Computed values

When the band of the Hf-O stretch of O bonded to C and Hf (mixed with the O-C stretch of CH3 bonded to O; 2 modes per cell) at the reacting site before the step O-Hf(OMe)3* + H2S → O-Hf(OMe)2(SH)* + MeOH (earlier: Hf(OMe)4 monomer binds at O-H and loses OMe as MeOH) on α-cristobalite SiO2(101) surface with 4.9 single silanol groups per nm² (lateral cell size 1.6 nm²) is calculated with rev-vdW-DF2 (remark: not checked against measurements; less sure, as it couples to atoms that were held), the surface-normal component of the infrared intensity per cell is 23 km/mol.
When Nb_Hf-N_i in monoclinic HfO2 [P21/c] (charge state +2) is calculated with DFT (r2SCAN), the Bader charge of one Hf atom 3.1 Å from the defect center is 2.65 e, the mean Bader charge on 2 O atoms at 3.1 Å from the defect centre is -1.27 e, the Bader charge of one Hf atom 3.3 Å from the defect center is 2.65 e, the Bader charge of one O atom 3.5 Å from the defect center is -1.35 e, the Bader charge of one Hf atom 3.5 Å from the defect center is 2.65 e and the Bader charge of one Hf atom 3.6 Å from the defect center is 2.67 e.